Computed values

We ran r²SCAN on hexagonal Hf$_6$CoBi$_2$ (P$\bar{6}$2m) and found that its atomic volume is 21.2 Å3/atom. We ran r²SCAN on tetragonal La$_2$MnCuN (P4/mmm) and found that its atomic volume is 20.7 Å3/atom.